Calculated properties

Task: estimate the RPBE ΔSCF on r²SCAN+rVV10 geometries result for a surface Ti atom (bonded to H and 8 Si, and to C of the adsorbate; level with the adsorbate-free surface's top heavy atom; one of 2 alike) beside intact adsorbed Ti(OiPr)4 on bare C54-TiSi2(001) (coverage 0.64 per nm²) (remark: its lab check passed, but had no case like this; the thin slab distorts; the surface is metastable, as it has a lower form; its calibration, in a metal, may not carry over).
Answer: Ti 2p3/2 binding energy (referenced to the Fermi level, calibrated to one measured line) 453.80 eV

Task: estimate the r²SCAN ΔSCF on r²SCAN+rVV10 geometries result for a surface Ti atom (bonded to 5 N, and to S of the adsorbate; level with the adsorbate-free surface's top heavy atom) beside intact adsorbed COS on clean (100) surface of TiN (adsorbate coverage of 0.86 per nm²) (remark: its lab check passed, but had no case like this; its calibration, in a metal, may not carry over).
Answer: Ti 2p3/2 binding energy (referenced to the Fermi level, calibrated to one measured line) 454.85 eV